β-Ga$_2$O$_3$/β-(Al$_x$Ga$_{1-x}$)$_2$O$_3$ (x = 0.625) heterojunction on a (010) β-Ga$_2$O$_3$ substrate
functional: a dielectric-dependent hybrid + SOC
E$_c$(β-Al$_{1.25}$Ga$_{0.75}$O$_3$) - E$_c$(β-Ga$_2$O$_3$): 1.27 eV
calculated band gap of β-Ga$_2$O$_3$: 5.04 eV
calculated band gap of β-Al$_{1.25}$Ga$_{0.75}$O$_3$: 6.37 eV

hexagonal AlN(10$\bar{1}$0) on orthorhombic ScAlN$_2$(100) [wurtzite (11-20)]
functional: r2SCAN+rVV10
interfacial work of separation: 2.06 J/m^2
shortest nearest-neighbour distance across the interface: 1.88 angstrom
interface dipole Δ: 0.732 eV

cubic Li$_2$Se(111) on cubic CdS(111)B, lattice match 3
functional: r2SCAN+rVV10
interfacial work of separation: 0.897 J/m^2
shortest nearest-neighbour distance across the interface: 2.35 angstrom
interface dipole Δ: -1.19 eV

In0.1875Ga0.8125As0.6875Sb0.3125/GaAs0.4375Sb0.5625 on InP(001)
functional: HSE06 + SOC
E$_c$(GaAs$_{0.4375}$Sb$_{0.5625}$) - E$_c$(In$_{0.1875}$Ga$_{0.8125}$As$_{0.6875}$Sb$_{0.3125}$): 0.279 eV
E$_v$(In$_{0.1875}$Ga$_{0.8125}$As$_{0.6875}$Sb$_{0.3125}$) - E$_v$(GaAs$_{0.4375}$Sb$_{0.5625}$): -0.155 eV
calculated band gap of In$_{0.1875}$Ga$_{0.8125}$As$_{0.6875}$Sb$_{0.3125}$: 0.569 eV
calculated band gap of GaAs$_{0.4375}$Sb$_{0.5625}$: 0.693 eV

B$_4$C (P2$_1$/m)
functional: HSE06
calculated minimum direct energy gap: 4.12 eV
experiment: B4C (rhombohedral, R-3m): band gap = 2.1 eV (298 K, listed as direct)

tetragonal MgF$_2$(100)/cubic AlP(110) interface
functional: r2SCAN+rVV10 with HSE06 band edges
E$_v$(MgF$_2$) - E$_v$(AlP): -5.89 eV
E$_c$(MgF$_2$) - E$_c$(AlP): 1.47 eV

rhombohedral PdCoO$_2$(0001) on antifluorite K$_2$Te(110), lattice match 3
functional: r2SCAN+rVV10
shortest nearest-neighbour distance across the interface: 2.07 angstrom
interface dipole Δ: 4.10 eV

Ca$_4$PtSn$_3$ (P4/mmm)
functional: PBEsol
cell volume per atom: 25.2 Å3/atom